DFT results

1. Ti in fcc Cu at the Σ = 11 symmetric tilt boundary, GB plane (113), rotation axis [1-10], most stable site, one solute atom per 0.85 nm²: r2SCAN shortest Ti-Cu distance from the solute 2.57 Å, Bader charge of the Ti solute 1.40 e, Hirshfeld magnetic moment of the Ti solute 0.00 μB, Voronoi volume of the Ti solute 12.8 Å³
2. Ti in place of Cu at the Σ = 5 (310) symmetric tilt grain boundary (tilt axis [001]) in θ-CuAl2, most stable site, one solute atom per 0.91 nm²: r2SCAN (remark: a lower, rearranged form isn't counted) shortest Ti-Cu distance from the solute 2.55 Å, shortest Ti-Al distance from the solute 2.66 Å, Bader charge of the Ti solute 0.91 e, Hirshfeld magnetic moment of the Ti solute 0.00 μB, Voronoi volume of the Ti solute 16.1 Å³